Calculated properties

With r2SCAN, we obtain for Ba7Ca2 [P-62m] a states at the Fermi level of 0.91 per eV per atom.
Calculations on CaB₂TeO₆ [No. 148] with r2SCAN yield a mean Bader charge (Ca) of 1.66 e, a mean Bader charge (B) of 2.41 e, a mean Bader charge (Te) of 2.47 e and a mean Bader charge (O) of -1.49 e.